Calculated properties

* Y5Zn (P4/mmm): DFT (PBEsol) minimum optical phonon frequency ω_min at the Γ point (imaginary modes negative) 61.69 cm-1
* MnCo5Zn2 (I4/mmm): DFT (PBEsol) minimum optical phonon frequency ω_min at the Γ point (imaginary modes negative) 142.6 cm-1
* Na2TlAs (P21/m): DFT (PBEsol) minimum optical phonon frequency ω_min at the Γ point (imaginary modes negative) 38.52 cm-1
* ScBi3O6 (P21/c): SevenNet-l3i5 (machine-learned potential) minimum optical phonon frequency ω_min at the Γ point (imaginary modes negative) 27.25 cm-1
* Hf2Ti3Ge4 (P21/c): PET-OMAD-S (machine-learned potential) minimum optical phonon frequency ω_min at the Γ point (imaginary modes negative) 91.15 cm-1
* Mg3IrGa3Ge2 (P-62m): MACE-MPA-0 (machine-learned potential) minimum optical phonon frequency ω_min at the Γ point (imaginary modes negative) 76.45 cm-1
* W3Cr2 (P4/mmm): PET-OMat-S (machine-learned potential) minimum optical phonon frequency ω_min at the Γ point (imaginary modes negative) 54.93 cm-1
* Sc2ZrO (P63/mmc): DFT (PBEsol) minimum optical phonon frequency ω_min at the Γ point (imaginary modes negative) 45.36 cm-1